Calculated properties

Crystal & System & Theory & Remark & Total Bader charge of the gas-derived atoms at the transition state [e] & Σq_Bader (gas-derived atoms, products adsorbed) [e] \\
\hline
amorphous SiO2 with 4.1 OH per nm² & etch step (*O)2SiF2 + ClF3(g) → (*O)SiF3 + *OClF2 (ClF3 breaking the Si-O back bond; once the site has reacted with 1 HF), at the Si that starts bonded to F at 1.57, F at 1.58, O at 1.60 and O at 1.61 Å, whose 1.61 Å bond breaks, 1.45 nm² cell & r2SCAN+rVV10 & one patch of a glass that a learned potential made; one site of one small amorphous model; the surface is metastable, as it has a lower form; charges from the smooth valence density & -0.28 & -0.55 \\